First-principles data

A film, in (010) orientation, of YBa2S3 (ca. 13 Å thick, in the ordered crystal's own setting, outermost S sites occupied by O) was studied in hybrid DFT (HSE06), where its theoretical bandgap energy equals 0.00 eV.
Cu2PdTi2(110) surface [P4/nmm] (9.0 Å thin film) was studied in DFT (PBEsol), where its theoretical bandgap energy equals 0.00 eV.
PbThBr6 [P-31c] was studied in MS1, where its theoretical bandgap energy equals 3.48 eV.
Within r2SCAN+rVV10, ordered MgAs0.5P3.5 [P1] is found to have a theoretical bandgap energy of 0.63 eV.